Computed values

Calculations on an O atom (of a hydroxyl; neighbours Ga at 1.88 Å (which has 4 O), Zn at 2.28 Å (5 O), In at 2.31 Å (3 O); H at 1.021 Å; 1.02 Å from the defect) at interstitial H (charge -1; as a hydroxyl; nearest metals Ga at 2.3 Å, Ga at 2.5 Å, Zn at 2.8 Å, In at 2.9 Å and In at 3.0 Å) in am-InGaZnO4 with DFT-r2SCAN (remark: such values missed their lab check; a learned potential made the glass; it may ionize in a larger cell; metals trap two of the electrons, and in HSE06 such forms are almost never as stable as charge +1; includes a lasting rearrangement of the glass) yield a ¹⁷O quadrupole coupling C_Q (eQV_zz/h) of -3.89 MHz and an asymmetry parameter η of the electric field gradient tensor of 0.54.